First-principles data

Q: What does r²SCAN give for Sn impurity in titanium trialuminide [I4/mmm, tetragonal] (chemical potentials bounded by the elemental phases or spontaneous vacancy formation, competing compounds not considered) (remark: this method missed its lab check; this route is in doubt)?
A: The equilibrium activation energy of diffusion by Al vacancies, from its most stable site (Ti-rich) is 2.71 eV and the equilibrium activation energy of diffusion by Al vacancies, from its most stable site (Al-rich) is 3.29 eV.

Q: What does optB86b-vdW on r²SCAN geometries give for Si impurity in copper dialuminide [I4/mcm, tetragonal] (chemical potentials bounded by the elemental phases or spontaneous vacancy formation, competing compounds not considered) (remark: the same calculation in r2SCAN missed its lab check; this route is in doubt)?
A: The equilibrium activation energy of diffusion by Al vacancies, from its most stable site (Cu-rich) is 1.79 eV and the equilibrium activation energy of diffusion by Al vacancies, from its most stable site (Al-rich) is 2.16 eV.